Simulation summary

r²SCAN shifted to the HSE06 gap predicts that F4 Li2 Pd1 (P2$_1$/c, #14) has a refractive index for 589 nm light polarised at an angle of 25° to the a-axis of 1.57, a principal refractive index at 589 nm (axis inclined 29° to c) of 1.68 and a n$_b$(589 nm) of 1.70. r²SCAN + SOC gives Br6 In1 Y1 (C2, #5) an electronic band gap at the r2SCAN+SOC level of 3.04 eV. r²SCAN+rVV10 predicts that S5 Sb1 Y5 (C2/m, #12) has an elastic stiffness C11 of 134 GPa, an elastic stiffness C12 of 21.5 GPa, an elastic stiffness C13 of 45.2 GPa, an elastic stiffness C22 of 190 GPa, an elastic stiffness C23 of 23.7 GPa and an elastic stiffness C33 of 153 GPa. DFT (r2SCAN) gives Cr2Al (I4/mmm) (remark: With all its spins parallel, the crystal lies 279 meV per spin above this order in r2SCAN, which is far less than in the model. So its spins don't follow the model, and none of these values can be relied on; may be wrong, to judge by measurements) an avg. spin mag. moment per Cr (own + induced) of 2.43 μB. DFT (r2SCAN) gives Cr1 Pt6 Sn1 (P4/mmm, #123) an avg. Bader vol. (Cr) of 9.6 Å3, an avg. Bader vol. (Pt) of 16.9 Å3 and an avg. Bader vol. (Sn) of 13.4 Å3. DFT (r2SCAN) predicts that Na2Ti2As2O (I4/mmm) has a CBM effective mass of 0.93 m₀. DFT (r2SCAN) gives Te2 Ti6 V1 (P$\bar{6}$2m, #189) a DOS(E$_F$) of 0.59 per eV per atom. r²SCAN+U predicts that Mn1 O8 P2 V1 (P1, #1) has an elastic stiffness C11 of 208 GPa, an elastic stiffness C12 of 102 GPa, an elastic stiffness C13 of 107 GPa, an elastic stiffness C22 of 235 GPa, an elastic stiffness C23 of 92.5 GPa and an elastic stiffness C33 of 199 GPa.